2% biaxially compressed free-standing ML 2H-WSe2 containing one Mo_W defect
functional: dielectric-dependent range-separated hybrid r²SCAN
remark: a charge is only barely stable
preferred charge state when the Fermi level lies at the middle of the band gap: 0.00 e
highest stable charge state: 0.00 e
lowest thermodynamically stable charge state: -1 e

Y3Al5O12 garnet, Cl interstitial, with the pure elements as reservoirs
functional: HSE06 hybrid DFT
remark: a lower state may be missing; the guest may have taken a host atom's site; not checked against measurements
favoured charge state with the Fermi energy at the middle of the band gap: 0.00 e
E_form at the VBM (q = +1): 2.69 eV
E_form at the VBM (q = 0): 5.36 eV

Ru on W's site beside an adatom of H in free-standing monolayer 2H-WS2
functional: r²SCAN+rVV10
preferred charge state when the Fermi level lies at the middle of the band gap: 0.00 e

(Si_MoV_S) pair in suspended monolayer 2H-MoS2
functional: dielectric-dependent range-separated hybrid r²SCAN
preferred charge state when the Fermi level lies at the middle of the band gap: 0.00 e
highest stable charge state: 1 e
lowest thermodynamically stable charge state: -1 e